At the r2SCAN meta-GGA level, La2Pt2Ag in P4/mbm shows a hyperbolic window width of 0.00 eV and an average interband ε₂ between 800 and 2500 nm of 33.

According to r2SCAN meta-GGA, Cu2TiS3 in C2/m has a hole effective mass at 9° from the normal to the ab plane of 0.73 m₀, a hole effective mass along [010] of 0.89 m₀ and an effective hole mass along a direction 9° from the a axis of 1.1 m₀.

At the r2SCAN meta-GGA level, NaPd2Ge2 in I4/mmm shows an average interband ε₂ between 800 and 2500 nm of 27.

At the r2SCAN+rVV10 level, La3P2Te in Immm shows a centroid of the occupied Te 5s PDOS (E_F = 0) of -11.91 eV, an electron occupation of the 5p subshell per tellurium atom of 4.3 and a centroid of the occupied Te 5p PDOS (E_F = 0) of -3.68 eV.